First-principles data

Within r²SCAN+rVV10, a film of CuAu(101) on bixbyite-structured Sc2O3(110) (remark: this method failed a lab check: a work of adhesion's change between two substrates) is found to have a work of separation of 1.10 J/m², a work of adhesion (at most twice the metal's surface energy) of 1.10 J/m² and a contact angle of 102 degrees.
Fm-3m Au(111) grown on P63/mmc Ti2GaC(0001) was studied in r²SCAN+rVV10, where its work of separation equals 4.35 J/m², its shortest distance across equals 2.62 Å and its contact potential equals 0.393 eV.
P-62m TaN(10-11) on I-43d Bi4Si3O12(100) was studied in r²SCAN+rVV10, where its shortest distance across equals 1.94 Å and its interface dipole equals -0.752 eV.
Cmcm TiSi2(021) grown on Fm-3m MgO(100) was studied in r²SCAN+rVV10, where its shortest distance across equals 1.82 Å and its interface dipole equals 2.07 eV.
Within r²SCAN+rVV10, a film of Ni(111) on molybdite-structured MoO3(100) (remark: this method failed a lab check: a work of adhesion's change between two substrates) is found to have a work of separation of 0.990 J/m², a work of adhesion (at most twice the metal's surface energy) of 0.994 J/m² and a contact angle of 127 degrees.
Within r²SCAN+rVV10, Fm-3m Pt(111) grown on I4/mmm NbPd3(112) is found to have a work of separation of 4.85 J/m², a shortest distance across of 2.63 Å and a contact potential of 0.917 eV.
Within r²SCAN+rVV10, P-4m2 Si3Ge(112) [diamond structure (110)] grown on R-3m KLaTe2(11-20), fit 2 is found to have a work of separation of 0.866 J/m², a shortest distance across of 2.57 Å and an interface dipole of 1.24 eV.
Within r²SCAN+rVV10 with HSE06 band edges, Fm-3m Ir(110) on top of I4/mmm Sr2TiO4(001), fit 2 (remark: this method failed a lab check: a barrier's change between two metals on one substrate) is found to have an electron barrier of 0.425 eV and a hole barrier of 3.11 eV.